## Nd₃NaGeS₇ (P6₃)
r2SCAN meta-GGA results
square of the largest thickness-shear coupling factor k: 9.5 %
maximum e_31,f of a clamped film: 0.98 C/m²
maximum thin-film energy harvesting figure of merit: 5.4 GPa

## ordered Hg₀.₅Cd₀.₅Te (I4̄2d)
r2SCAN+rVV10 and r2SCAN results
square of the largest thickness-shear coupling factor k: 0.2 %
maximum e_31,f of a clamped film: 0.09 C/m²
maximum thin-film energy harvesting figure of merit: 0.1 GPa